## AlCdNpO6 in No. 163
DFT (r2SCAN) results
mn* parallel to the (001) plane: 17 m_e
electron effective mass along the c axis: 42 m_e

## Cl6Cs2GdLi in No. 225
r2SCAN+rVV10 results
density-of-states mass of conduction electrons: 29 m_e
electron effective density of states (Nc) at room temperature: 3.8e+21 per cm³
energy separation to the next conduction band of the same spin: 0.06 eV
energy distance to the bottom of the conduction band of opposite spin: 0.96 eV
hole effective mass: 2.2 m_e
m*_DOS,h: 8.0 m_e

## La2Y3S4 in C2/m
DFT (r2SCAN) results
modulus of elasticity in shear: 40.9 GPa
elastic modulus (E): 104 GPa
Poisson coefficient: 0.27
mass per unit volume: 5.02 g/cm³
bulk modulus B: 74.9 GPa
A^U: 0.68

## PdPtS4 in No. 12
r2SCAN+rVV10 results
ratio of bulk modulus to shear modulus: 1.96
longitudinal sound velocity: 3.56 km/s
shear-wave speed cs: 1.96 km/s
mean sound velocity vm: 2.19 km/s
θD: 241 K
minimum lattice thermal conductivity κ_min: 0.57 W/m·K

## AlAu2Ca2Mg3 in No. 8
DFT (r2SCAN) results
partial DOS of Ca 3d states at EF per eV and Ca atom: 0.55
partial DOS of Au 5d states at EF per eV and Au atom: 0.056
partial DOS of Al 3p states at EF per eV and Al atom: 0.79

## K2S4UY in No. 10
r2SCAN+rVV10 results
net magnetic moment μ: 0.38 Bohr magnetons per atom

## AgInPdPt in No. 47
DFT (r2SCAN) results
elastic stiffness C11: 206 GPa
elastic stiffness C12: 141 GPa
elastic stiffness C13: 126 GPa
elastic stiffness C22: 215 GPa
elastic stiffness C23: 116 GPa
elastic stiffness C33: 206 GPa

## Au3BiSb in No. 2
DFT (r2SCAN) results
electric field gradient (EFG) Vzz at bismuth nuclei: 27.1 ×10²¹ V/m²
bismuth electric field gradient (EFG) asymmetry parameter: 0.30
magnitude of the Bi quadrupole coupling constant: 277 MHz
highest NQR transition frequency for Bi: 45.8 MHz

## CaPtZn11 in No. 12
DFT (r2SCAN) results
Pt 5d electron count per atom (filled states): 9.4
occupied Pt 5d band center relative to the Fermi level: -3.80 eV
Zn 3d electron count per atom (filled states): 10
occupied Zn 3d band center relative to the Fermi level: -7.71 eV

## Li3NpS6Sn2 in No. 12
DFT (r2SCAN) results
Np 6d electron count per atom (filled states): 2.4
Np 5f electron count per atom (filled states): 3.9
occupied Np 5f band center relative to the Fermi level: -1.46 eV
Sn 5s electron count per atom (filled states): 1.8
occupied Sn 5s band center relative to the Fermi level: -5.49 eV
Sn 5p electron count per atom (filled states): 1.7

## HfIrPd2 in P4/mmm
DFT (r2SCAN) results
magnitude of the Pd quadrupole coupling constant: 87.2 MHz
highest NQR transition frequency for Pd: 26.1 MHz

## Cd2O6SnZr in No. 146
r2SCAN with spin–orbit coupling results
r2SCAN Eg w/ SOC: 2.70 eV

## CuInNiZr in No. 216
DFT (r2SCAN) results
In 5s electron count per atom (filled states): 1.2
occupied In 5s band center relative to the Fermi level: -6.66 eV
In 5p electron count per atom (filled states): 2.7
occupied In 5p band center relative to the Fermi level: -3.06 eV

## MgZn17Zr in No. 160
DFT (r2SCAN) results
DOS at the Fermi level: 0.21 per eV per atom

## S3Se2SiY6 in No. 12
DFT (r2SCAN) results
optical reflectivity R at 450 nm: 23 %
optical reflectivity R at 550 nm: 22 %
optical reflectivity R at 633 nm: 17 %
optical reflectivity R at 650 nm: 21 %

## CaCl6Cs2Mn in No. 225
r2SCAN+U+rVV10 shifted to the HSE06 gap results
static index of refraction (electronic only): 1.71
high-frequency dielectric constant: 2.94
real part of the complex refractive index at 589 nm: 1.74
Abbe number: 46
photon energy hν at the 1 per micron onset of direct absorption: 6.43 eV
calculated absorption edge offset above Eg: 0.68 eV